Simulation summary

Hf(N(CH3)2)Cp adsorbed on Si-terminated HfSi(210) (axes b < c < a) by rev-vdW-DF2 => shortest Hf-Si distance (adsorbate Hf, surface Si) 2.58 angstrom, minimum Hf-Hf bond length between adsorbate and surface 3.10 angstrom, shortest N-Hf distance (adsorbate N, surface Hf) 2.33 angstrom, Hf–N bond length in the adsorbate 2.22 angstrom, C–N bond length in the adsorbate 1.48 angstrom, r_max(Hf–C), adsorbate-internal bonds 2.52 angstrom